Simulation summary

gaseous Zr(SH)4, name: tetrakis(sulfanyl)zirconium
functional: ωB97X-D3(BJ)
stockholder (Hirshfeld) charge on Zr: 0.50 e
net Hirshfeld charge of each SH group: -0.12 e

gaseous ZrHF3, name: trifluorohydridozirconium
functional: ωB97X-D3(BJ)
stockholder (Hirshfeld) charge on Zr: 0.95 e
stockholder (Hirshfeld) charge on H: -0.17 e
Hirshfeld charge q(F) per atom: -0.26 e

gaseous ZrF4(CO)⁺, doublet, in loosely held pieces, cation of: carbonyltetrafluorozirconium
functional: ωB97X-D3(BJ)
remark: DFT may falsely share the charge between the ion's pieces
stockholder (Hirshfeld) charge on Zr: 1.23 e
lowest Hirshfeld partial charge on any F atom: -0.20 e
highest Hirshfeld charge on any F atom: -0.03 e
Hirshfeld spin density on Zr: 0.02
lowest integrated spin density on a single F atom (Hirshfeld partitioning): 0.00
highest F Hirshfeld spin population: 0.23

gaseous ZrI2, name: zirconium diiodide
functional: ωB97X-D3(BJ)
stockholder (Hirshfeld) charge on Zr: 0.37 e
Hirshfeld charge q(I) per atom: -0.18 e
Hirshfeld spin density on Zr: 1.93
spin population (Hirshfeld) of each iodine atom: 0.04

gaseous ZrF2(NH2)⁺, singlet, cation of: amidodifluorozirconium
functional: ωB97X-D3(BJ)
stockholder (Hirshfeld) charge on Zr: 1.37 e
Hirshfeld charge q(F) per atom: -0.20 e
q_Hirshfeld(NH2 ligand): 0.04 e

gaseous ZrCl2⁺, doublet, cation of: zirconium dichloride
functional: ωB97X-D3(BJ)
stockholder (Hirshfeld) charge on Zr: 1.07 e
Hirshfeld charge q(Cl) per atom: -0.04 e
Hirshfeld spin density on Zr: 0.98
spin population (Hirshfeld) of each chlorine atom: 0.01

gaseous Zr(MeCp)2Me⁺, singlet, cation of: methylbis(methylcyclopentadienyl)zirconium
functional: ωB97X-D3(BJ)
stockholder (Hirshfeld) charge on Zr: 0.68 e
Hirshfeld charge on each methylcyclopentadienyl ligand: 0.24 e
sum of Hirshfeld atomic charges over the CH3 ligand: -0.15 e

gaseous ZrCpF3⁺, doublet, cation of: (cyclopentadienyl)trifluorozirconium
functional: ωB97X-D3(BJ)
stockholder (Hirshfeld) charge on Zr: 0.95 e
Hirshfeld charge of the cyclopentadienyl ligand: 0.73 e
Hirshfeld charge q(F) per atom: -0.23 e
Hirshfeld spin density on Zr: 0.07
Hirshfeld spin population on the Cp ligand: 0.89
spin population (Hirshfeld) of each fluorine atom: 0.00

gaseous ZrFCl3⁺, doublet, cation of: trichlorofluorozirconium
functional: ωB97X-D3(BJ)
stockholder (Hirshfeld) charge on Zr: 0.97 e
stockholder (Hirshfeld) charge on F: -0.18 e
lowest Hirshfeld partial charge on any Cl atom: -0.04 e
highest Hirshfeld charge on any Cl atom: 0.12 e
Hirshfeld spin density on Zr: -0.01
Hirshfeld spin density on F: 0.00

gaseous ZrCpF2⁺, singlet, cation of: (cyclopentadienyl)difluorozirconium
functional: ωB97X-D3(BJ)
stockholder (Hirshfeld) charge on Zr: 1.10 e
Hirshfeld charge of the cyclopentadienyl ligand: 0.35 e
Hirshfeld charge q(F) per atom: -0.22 e

gaseous ZrCl4(NCMe), name: (acetonitrile)tetrachlorozirconium
functional: ωB97X-D3(BJ)
stockholder (Hirshfeld) charge on Zr: 0.57 e
Hirshfeld charge q(Cl) per atom: -0.20 e
Hirshfeld charge on the acetonitrile ligand: 0.24 e

gaseous ZrF4⁺, doublet, cation of: zirconium tetrafluoride
functional: ωB97X-D3(BJ)
stockholder (Hirshfeld) charge on Zr: 1.37 e
lowest Hirshfeld partial charge on any F atom: -0.18 e
highest Hirshfeld charge on any F atom: -0.01 e
Hirshfeld spin density on Zr: -0.02
lowest integrated spin density on a single F atom (Hirshfeld partitioning): 0.00
highest F Hirshfeld spin population: 0.51

gaseous ZrOF⁻, singlet, anion of: fluorooxozirconium
functional: ωB97X-D3(BJ)
stockholder (Hirshfeld) charge on Zr: -0.09 e
stockholder (Hirshfeld) charge on O: -0.56 e
stockholder (Hirshfeld) charge on F: -0.35 e

gaseous ZrF4, name: zirconium tetrafluoride
functional: ωB97X-D3(BJ)
stockholder (Hirshfeld) charge on Zr: 1.06 e
Hirshfeld charge q(F) per atom: -0.27 e

gaseous Zr(OiPr)2⁻, doublet, anion of: diisopropoxozirconium
functional: ωB97X-D3(BJ)
stockholder (Hirshfeld) charge on Zr: -0.17 e
Hirshfeld charge on each isopropoxo ligand: -0.42 e
Hirshfeld spin density on Zr: 1.00
Hirshfeld spin population on each isopropoxo ligand: 0.00

gaseous ZrFCl3, name: trichlorofluorozirconium
functional: ωB97X-D3(BJ)
stockholder (Hirshfeld) charge on Zr: 0.74 e
stockholder (Hirshfeld) charge on F: -0.24 e
Hirshfeld charge q(Cl) per atom: -0.17 e

gaseous ZrF4(C2H4)⁻, doublet, anion of: (ethylene)tetrafluorozirconium
functional: ωB97X-D3(BJ)
stockholder (Hirshfeld) charge on Zr: 0.66 e
lowest Hirshfeld partial charge on any F atom: -0.35 e
highest Hirshfeld charge on any F atom: -0.34 e
Hirshfeld charge on the C2H4 ligand: -0.28 e
Hirshfeld spin density on Zr: 0.24
lowest integrated spin density on a single F atom (Hirshfeld partitioning): 0.01

gaseous ZrCl2(OH), name: dichloro(hydroxo)zirconium
functional: ωB97X-D3(BJ)
stockholder (Hirshfeld) charge on Zr: 0.62 e
Hirshfeld charge q(Cl) per atom: -0.23 e
Hirshfeld charge of the hydroxo ligand: -0.17 e
Hirshfeld spin density on Zr: 0.96
spin population (Hirshfeld) of each chlorine atom: 0.01
Hirshfeld ρs(OH ligand): 0.01

gaseous ZrF2(OH)2⁻, doublet, anion of: difluorodihydroxozirconium
functional: ωB97X-D3(BJ)
remark: the ion is at best metastable
stockholder (Hirshfeld) charge on Zr: 0.41 e
Hirshfeld charge q(F) per atom: -0.37 e
Hirshfeld partial charge of each hydroxide ligand: -0.33 e
Hirshfeld spin density on Zr: 0.89
spin population (Hirshfeld) of each fluorine atom: 0.03
Hirshfeld spin population per hydroxo ligand: 0.03

gaseous ZrCpF, name: (cyclopentadienyl)fluorozirconium
functional: ωB97X-D3(BJ)
stockholder (Hirshfeld) charge on Zr: 0.48 e
Hirshfeld charge of the cyclopentadienyl ligand: -0.15 e
stockholder (Hirshfeld) charge on F: -0.33 e
Hirshfeld spin density on Zr: 1.72
Hirshfeld spin population on the Cp ligand: 0.26
Hirshfeld spin density on F: 0.02

gaseous ZrCl(OEt)⁺, doublet, cation of: chloro(ethoxo)zirconium
functional: ωB97X-D3(BJ)
stockholder (Hirshfeld) charge on Zr: 1.06 e
stockholder (Hirshfeld) charge on Cl: -0.09 e
Hirshfeld group charge q(OEt): 0.03 e
Hirshfeld spin density on Zr: 0.98
Hirshfeld spin density on Cl: 0.01
Hirshfeld spin population of the ethoxide ligand: 0.01

gaseous ZrH2, name: zirconium dihydride
functional: ωB97X-D3(BJ)
stockholder (Hirshfeld) charge on Zr: 0.42 e
Hirshfeld charge q(H) per atom: -0.21 e
Hirshfeld spin density on Zr: 1.98
spin population (Hirshfeld) of each hydrogen atom: 0.01

gaseous Zr(NH2)(NMe2), name: amido(dimethylamido)zirconium
functional: ωB97X-D3(BJ)
remark: a ground state's spin is unsure
stockholder (Hirshfeld) charge on Zr: 0.31 e
q_Hirshfeld(NH2 ligand): -0.19 e
dimethylamido ligand charge (Hirshfeld): -0.12 e

gaseous ZrCp(NMe2)⁻, quartet, anion of: (cyclopentadienyl)(dimethylamido)zirconium
functional: ωB97X-D3(BJ)
remark: a ground state's spin is unsure
stockholder (Hirshfeld) charge on Zr: -0.06 e
Hirshfeld charge of the cyclopentadienyl ligand: -0.54 e
dimethylamido ligand charge (Hirshfeld): -0.40 e
Hirshfeld spin density on Zr: 2.32
Hirshfeld spin population on the Cp ligand: 0.55
Hirshfeld spin pop. on NMe2: 0.13

gaseous Zr(OMe), name: methoxozirconium
functional: ωB97X-D3(BJ)
stockholder (Hirshfeld) charge on Zr: 0.15 e
sum of Hirshfeld atomic charges over the OCH3 ligand: -0.15 e
Hirshfeld spin density on Zr: 1.00
Hirshfeld spin population on the methoxy ligand: 0.00

gaseous ZrF(OH)⁻, doublet, anion of: fluoro(hydroxo)zirconium
functional: ωB97X-D3(BJ)
stockholder (Hirshfeld) charge on Zr: -0.30 e
stockholder (Hirshfeld) charge on F: -0.38 e
Hirshfeld charge of the hydroxo ligand: -0.32 e
Hirshfeld spin density on Zr: 1.00
Hirshfeld spin density on F: 0.00
Hirshfeld ρs(OH ligand): 0.00

gaseous ZrCl3(dmp)⁻, doublet, anion of: trichloro(3-dimethylaminopropyl)zirconium
functional: ωB97X-D3(BJ)
stockholder (Hirshfeld) charge on Zr: 0.35 e
lowest Hirshfeld partial charge on any Cl atom: -0.37 e
highest Hirshfeld charge on any Cl atom: -0.35 e
Hirshfeld charge on the 3-dimethylaminopropyl ligand: -0.29 e
Hirshfeld spin density on Zr: 0.79
lowest integrated spin density on a single Cl atom (Hirshfeld partitioning): 0.03

gaseous ZrF4(NCMe)⁻, doublet, anion of: (acetonitrile)tetrafluorozirconium
functional: ωB97X-D3(BJ)
stockholder (Hirshfeld) charge on Zr: 0.77 e
lowest Hirshfeld partial charge on any F atom: -0.36 e
highest Hirshfeld charge on any F atom: -0.33 e
Hirshfeld charge on the acetonitrile ligand: -0.43 e
Hirshfeld spin density on Zr: 0.09
lowest integrated spin density on a single F atom (Hirshfeld partitioning): 0.00

gaseous ZrBr4⁺, doublet, cation of: zirconium tetrabromide
functional: ωB97X-D3(BJ)
stockholder (Hirshfeld) charge on Zr: 0.65 e
lowest Hirshfeld partial charge on any Br atom: 0.01 e
highest Hirshfeld charge on any Br atom: 0.16 e
Hirshfeld spin density on Zr: -0.01
lowest integrated spin density on a single Br atom (Hirshfeld partitioning): 0.00
highest Br Hirshfeld spin population: 0.50

gaseous ZrCl4(SMe2)⁺, doublet, in loosely held pieces, cation of: tetrachloro(dimethyl sulfide)zirconium
functional: ωB97X-D3(BJ)
stockholder (Hirshfeld) charge on Zr: 0.66 e
lowest Hirshfeld partial charge on any Cl atom: -0.14 e
highest Hirshfeld charge on any Cl atom: -0.10 e
Hirshfeld spin density on Zr: 0.01
lowest integrated spin density on a single Cl atom (Hirshfeld partitioning): 0.00
highest Cl Hirshfeld spin population: 0.10

gaseous Zr(NMe2), name: (dimethylamido)zirconium
functional: ωB97X-D3(BJ)
remark: a ground state's spin is unsure
stockholder (Hirshfeld) charge on Zr: 0.12 e
dimethylamido ligand charge (Hirshfeld): -0.12 e
Hirshfeld spin density on Zr: 0.99
Hirshfeld spin pop. on NMe2: 0.01

gaseous ZrF3(NH2), name: amidotrifluorozirconium
functional: ωB97X-D3(BJ)
stockholder (Hirshfeld) charge on Zr: 0.97 e
Hirshfeld charge q(F) per atom: -0.28 e
q_Hirshfeld(NH2 ligand): -0.14 e